DFT results

Compound & Symmetry & Case & expt. & Theory & Result \\
\hline
Pd₄CuSe & #12 & - & - & r2SCAN meta-GGA & formation energy -0.09 eV/atom \\
Mo₃NbTa₂ & #139 & - & - & mTASK & density of states within about 0.4 eV of the Fermi level 0.683 states/eV per atom \\
silver antimony sulfide (AgSbS₂) & #62 & at a pressure of 3 GPa & AgSbS2 (phase not stated) at ambient pressure: band gap 1.72 eV & GW (G0W0@PBEsol) & calculated band gap 1.90 eV \\
ZrScZn4 & P63mc & - & - & rev-vdW-DF2 & density of states within about 0.4 eV of the Fermi level 0.960 states/eV per atom \\